Simulation summary

Within HSE06, a missing nitrogen atom paired with nitrogen-site sulfur in hexagonal gallium nitride (charge +1, spin 1/2, about C1 symmetry, nucleus: Ga with 3 N at 1.93 to 1.98 Å, 3.09 Å from the atom with the most spin) (remark: the isotropic part lacks core polarization) is found to have a ⁶⁹Ga isotropic hyperfine coupling of 730 MHz and an axial hyperfine coupling constant b of ⁶⁹Ga (with A∥ = a + 2b) of 35.2 MHz.

Gallium-site titanium paired with gallium-site silicon in β-gallium(III) oxide (charge +1, spin 1/2, on the Ga site with 4 O at a mean 1.84 Å and the Ga site with 6 O at a mean 2.00 Å, about Cs symmetry, nucleus: Ga with 4 O at 1.82 to 1.86 Å, 3.3 Å from the atom with the most spin, mean of 2 alike) was studied in HSE06 (remark: rough, as it's sensitive to the k-mesh; the isotropic part lacks core polarization), where its ⁶⁹Ga isotropic hyperfine coupling equals 44.8 MHz and its axial hyperfine coupling constant b of ⁶⁹Ga (with A∥ = a + 2b) equals 1.42 MHz.

Within HSE06, interstitial Ti in zinc-blende GaAs (F-43m) (charge +2, spin 1, about C3v symmetry, nucleus: Ga with 4 As at 2.44 to 2.46 Å, 6.21 Å from the atom with the most spin, mean of 3 alike) (remark: the isotropic part lacks core polarization) is found to have a ⁶⁹Ga isotropic hyperfine coupling of 3.20 MHz and an axial hyperfine coupling constant b of ⁶⁹Ga (with A∥ = a + 2b) of 0.12 MHz.